Calculated properties

| formula | case | functional | remark | product Si-F bond length (new bond) [Å] | product O-S bond length (new bond) [Å] |
|---|---|---|---|---|---|
| a-SiO$_2$ (4.1 OH/nm²) | etch step (*O)2SiF2 + SF4(g) → (*O)SiF3 + *OSF3 (SF4 breaking the Si-O back bond; once the site has reacted with 1 HF), 1.45 nm² slab cell, reaction at the Si with starting bonds of 1.57 and 1.58 Å to F and 1.59 and 1.61 Å to O, of which the 1.61 Å one is cleaved | r2SCAN+rVV10 | one patch of a glass that a learned potential made; one site of one small amorphous model; the surface is metastable, as it has a lower form | 1.58 | 1.73 |